Simulation summary

r²SCAN gives BaPdAlSi₂ (I4̄m2) a wavelength (dip in reflectance) of 670 nm and a reflectance (dip in reflectance) of 45 %. r²SCAN gives TiPdCu₄ (F4̄3m) a wavelength (dip in reflectance) of 670 nm and a reflectance (dip in reflectance) of 50 %. r²SCAN gives Ti₄Rh₃ (R3̄) a wavelength (dip in reflectance) of 440 nm and a reflectance (dip in reflectance) of 43 %. r²SCAN gives Zr₄CN₃ (R3̄m) a wavelength (dip in reflectance) of 400 nm and a reflectance (dip in reflectance) of 14 %. r²SCAN predicts that Mg₂PdIn (P4/mmm) has a wavelength (dip in reflectance) of 440 nm and a reflectance (dip in reflectance) of 66 %. r²SCAN gives YZr2In (Cmcm) a wavelength (dip in reflectance) of 580 nm and a reflectance (dip in reflectance) of 46 %. r2SCAN+rVV10 gives CaCoSi (P4/nmm) a wavelength (dip in reflectance) of 450 nm and a reflectance (dip in reflectance) of 31 %. r²SCAN predicts that SrCu₂SbAs (P4/nmm) has a wavelength (dip in reflectance) of 590 nm and a reflectance (dip in reflectance) of 27 %. r²SCAN gives Y₄N₃ (I4/mmm) a wavelength (dip in reflectance) of 530 nm and a reflectance (dip in reflectance) of 18 %. r²SCAN predicts that HfZr₅Ru₄ (P4/mmm) has a wavelength (dip in reflectance) of 390 nm and a reflectance (dip in reflectance) of 48 %. r²SCAN predicts that ZnInAl (Pm) has a wavelength (dip in reflectance) of 740 nm and a reflectance (dip in reflectance) of 74 %. r²SCAN predicts that YPt₂Sn (P6₃/mmc) has a wavelength (dip in reflectance) of 470 nm and a reflectance (dip in reflectance) of 32 %. r²SCAN predicts that Y₂PtGa₈ (P4/mmm) has a wavelength (dip in reflectance) of 610 nm and a reflectance (dip in reflectance) of 61 %. r²SCAN predicts that TiRhCuIn (F-43m) has a wavelength (dip in reflectance) of 460 nm and a reflectance (dip in reflectance) of 45 %. r²SCAN predicts that Ca₈LaPt₆ (R3̄) has a wavelength (dip in reflectance) of 570 nm and a reflectance (dip in reflectance) of 28 %. r²SCAN predicts that Y₂Pd₃ (Cmce) has a wavelength (dip in reflectance) of 610 nm and a reflectance (dip in reflectance) of 46 %.